| Compound | Space group | System | Functional | Remark | Result |
|---|---|---|---|---|---|
| H2O2 + Zn(OH)(OIn(OH)2(H2O))(H2O)2 → Zn(OH)(OOH)(H2O)2 + In(OH)3(H2O) in aqueous solution | - | un-ionized molecules at 1 M in pure water, without explicit solvation | ωB97M-V/C-PCM//B3LYP-D4 | checked against only a few measurements | reaction Gibbs energy ΔrG at 25 °C 79.6 kJ/mol |
| substitutional F at the O site in a-InGaZnO with In:Ga:Zn = 3:2:1 | - | parent site O, CN = 4: Ga 2.00 Å, In 2.15 Å, In 2.17 Å, In 2.23 Å, Fermi level: CBM, references: ½F2, ½O2 | DD-PBE0 | a learned potential made the glass; not checked against measurements; one site in one model; includes a lasting rearrangement of the glass | ΔEf (charge -1) -0.10 eV |
| electron-induced ion-pair dissociation of gaseous ZrCl4(CO) into CO⁺ and ZrCl4⁻ | - | - | ωB97M-V//ωB97X-D3(BJ) | not checked against measurements | thermochemical threshold Eth(0 K) 12.75 eV |
| aqueous cleavage of the Si-N bond of Si(OSi(OH)3)(OH)2-NHSiH3 (a cluster model of nitride with silica on it) by OH⁻ | - | explicit solvation by 3 further H2O, 1 mol dm⁻³ etchant, by an associative mechanism | r²SCAN-D4/SMD//B3LYP-D4 | this method missed its lab check; ωB97M-V's Si-N barriers are far below those from measured etch rates | Gibbs energy of activation at 25 °C taken as the largest increase from the reactants or any preceding minimum 51.9 kJ/mol; log10 of the Eyring rate constant per bond (s⁻¹) at 25 °C and 1 M etchant 3.7 |
| LiMgPdSn | F-43m | r2SCAN structure | HSE06 + Boltzmann transport with a constant mean free path | not checked against measurements | transverse ordinary magnetoresistance Δρ/ρ0 (three-axis mean, B × mean free path = 100 T·nm) 0.58 %; transverse ordinary magnetoresistance Δρ/ρ0 (three-axis mean, B × mean free path = 1000 T·nm) 20 %; orbital Δρ∥/ρ0 averaged over three axes at Bℓ = 100 T·nm 0.48 %; orbital Δρ∥/ρ0 averaged over three axes at Bℓ = 1000 T·nm 17 % |
| single O atom inserted into amorphous Ti35Si22N43 | - | in one cell, at the highest saddle of the easiest endless path, with nearby atoms Si 1.84, Si 1.85, Ti 2.09 Å away | r²SCAN | a learned potential made the glass; no mode is imaginary here, as the unstable one also moves the host | ω_min of the three O vibrational modes in the frozen-host approximation 258 1/cm; ν2 of O (fixed host, ν1 ≤ ν2 ≤ ν3) 391 1/cm; wavenumber of the highest of three localised oxygen modes in a rigid host 446 1/cm |
| Co(C2H5)Cl* → CoCl* + C2H5* on Al/Co-terminated CoAl(110) | - | - | r²SCAN+rVV10//rev-vdW-DF2 | this method puts whole depositions too far uphill; the energy of spin polarization is rev-vdW-DF2's; the program warned about an electronic state; the slab's lower magnetic state isn't used | reaction energy with each species adsorbed separately -0.37 eV |
| Sr-Zr codoped zincblende GaN with 8.33% and 8.33% of the cations replaced, respectively | - | 0 GPa, Ga40Sr4Zr4N48 quasirandom supercell, single configuration | r²SCAN+rVV10 | - | volume per cation site 24.48 Å3 |